{"formula": "S", "sg": "P1̄", "case": "at 1.5 GPa", "xc": "rev-vdW-DF2", "hole effective mass (harmonic mean over directions) [mₑ]": 2.482}
{"formula": "K₃Mg₂F₇", "sg": "I4/mmm", "case": "-3% biaxial strain in the (001) plane", "xc": "r2SCAN", "hole effective mass (harmonic mean over directions) [mₑ]": 3.413, "energy relative to the unstrained structure [meV/atom]": 13.29, "mean biaxial stress (tension positive) [GPa]": -5.067}